Task: estimate the r²SCAN with HSE06 band edges result for a substitutional oxygen impurity at the fluorine site (O(F)) in monoclinic ScInF₄ (space group C2/c) (crystallographic site 8f, atomic coordinates (0.21, 0.46, 0.69)).
Answer: (0/-1) charge transition level above the VBM 1.15 eV and (0/-1) charge transition level below the CBM 2.53 eV

Task: estimate the DD-RSH-CAM result for the copper vacancy (V(Cu)) in orthorhombic CuNiSbS₃ (space group P2₁2₁2₁).
Answer: (0/-1) charge transition level above the VBM 0.02 eV and (0/-1) charge transition level below the CBM 1.75 eV

Task: estimate the r²SCAN with HSE06 band edges result for interstitial cesium (Csᵢ) in orthorhombic CsOH·2H₂O (space group Pca2₁).
Answer: (+1/0) charge transition level above the VBM 6.31 eV and (+1/0) charge transition level below the CBM 0.12 eV

Q: What does DD-RSH-CAM give for a hydrogen interstitial defect (Hᵢ) in orthorhombic Sn₂O(CN₂) (space group Pccn)?
A: The (+1/-1) charge transition level above the VBM is 1.49 eV and the (+1/-1) charge transition level below the CBM is 0.98 eV.